First-principles data

WSbBi (space group C2/m, monoclinic) was studied in r2SCAN+rVV10, where its mean distance from the W site to its 13 nearest neighbours equals 2.969 Å.